[hybrid DFT (HSE06)] m-ZrO2, interstitial carbon, μ_tot(q = -3) = 1 μB, μ_tot(q = -4) = 0 μB, q = -3 in a metastable atomic configuration (remark: one charge is never the lowest (negative U); the same atoms are lower as another defect; such barriers missed their lab check, and real ones can be far lower): classical capture barrier from the configuration-coordinate curves (electron capture at charge -3) = 0.10 eV, Marcus capture barrier (electron capture at charge -3) = 0.05 eV
[PBE0-D3(BJ)//ωB97X-D3(BJ)] gaseous Ni(acac)(CH3), acac: acetylacetonate (remark: the singlet is spin-contaminated, so the true gap may be twice this): energy of the singlet relative to the triplet = 31.7 kJ/mol
[DFT (r2SCAN)] ZnO, substitutional aluminum on the zinc site, charge +1, C3v symmetry, local vibrational mode: the 2nd highest of 5, mainly a stretch of O-Al (remark: its lab check passed, but had no case like this): isotope shift of the harmonic wavenumber (¹⁸O in place of ¹⁶O at an O 1.79 Å from the defect's Al) = -9.8 cm-1
[r2SCAN+rVV10] (0001)-oriented β-Si3N4 with 6.0 NH2 and 6.0 NH surface species per nm², band of the N-H stretch of hydrogen-bonded NH bonded to two Si (one mode per cell) at the reacting site after the step N-H* + Si(nPr)(OMe)3 → N-Si(nPr)(OMe)2* + MeOH, A_cell = 1.5 nm² (remark: such values missed their lab check in r2SCAN+rVV10; the product may have lower forms; rough for a hydrogen-bonded group): anharmonic wavenumber (Morse estimate) = 3090 cm-1
[LC-ωPBE-D3(BJ)/SMD//B3LYP-D4] Si-H bond breaking of SiH2(GeH3)-H, modeling SiGe, by water with the help of H3PO4 in aqueous medium, direct mechanism with no adduct intermediate, 3 additional explicit waters, etchant concentration 1 mol/L (remark: this method missed its lab check): Gibbs energy barrier at 25 °C (largest rise from the reactants or any minimum reached first) = 132.8 kJ/mol, log10 of the Eyring rate per bond in s⁻¹ (25 °C, 1 mol/L of etchant) = -10.5
[PBEsol ΔSCF on r2SCAN+rVV10 geometries] bare Cu(111), surface Cu atom (bonded to 9 Cu, and to 2 C of the adsorbate; 0.1 Å above the adsorbate-free surface's top heavy atom; one of 2 alike) beside intact adsorbed 3-hexyne, coverage 0.67 per nm² (remark: its lab check passed, but had no case like this): core-level Cu 2p3/2 binding energy (from the Fermi level, calibrated to one measured line) = 932.85 eV, core-level Cu 2p3/2 binding-energy shift (relative to the substrate's own line) = 0.04 eV
[r2SCAN+rVV10] ferroelectric t-PbZr0.5Ti0.5O3(001) (P4mm) between (001)-oriented iridium plates with no voltage across them, 16 cation planes thick, ending in (Zr,Ti)O2 below and PbO above, ordered alloy, fcc Ir strained to fit the film, abrupt single-domain model, polarized away from the top interface, planes counted from the interface that the polarization points away from (remark: not checked against measurements): mean cation Bader charge in cation plane 1 = 1.36 e, mean cation Bader charge in cation plane 2 = 2.45 e, mean cation Bader charge in cation plane 3 = 1.40 e, mean cation Bader charge in cation plane 4 = 2.46 e, mean cation Bader charge in cation plane 5 = 1.40 e, mean cation Bader charge in cation plane 6 = 2.46 e
[DFT-LDA] Ruddlesden-Popper Sr4Ti3O10 with 1 K_Sr + 1 Ta_Ti in a supercell of 2 formula units, lowest-energy arrangement among those sampled, no residual stress, space group C2, a ≤ b on the ideal RP lattice, single domain, 0 K, constant-strain conditions (remark: the same calculation in r2SCAN+rVV10 missed its lab check): permittivity between fields of ±1 MV/cm (along b) = 86.2, polarization induced by 1 MV/cm (along b) = 7.54 μC/cm², energy density stored at 1 MV/cm (along b) = 3.61 J/cm³